Calculated properties

1. aqueous [Ru(HO2)2(OH)2(H2O)2], octahedral, triplet, ligand bound by 2 O, protonated at O ×2; ligand, in any protonation state: peroxide: ωB97M-V/SMD//B3LYP-D4 with no outer waters lowest Wiberg bond order from Ru to the ligand's O 0.69, highest Wiberg bond order from Ru to the ligand's O 0.70, Wiberg bond order from Ru to hydroxide 0.65, lowest Wiberg bond order from Ru to water 0.24, highest Wiberg bond order from Ru to water 0.25